Simulation summary

| compound | space group | functional | computed Kane energy at the minimum direct band gap [eV] |
|---|---|---|---|
| As8 Cl8 F1 Ga8 Ge2 H9 | P3m1, trigonal | r²SCAN | 0.01 |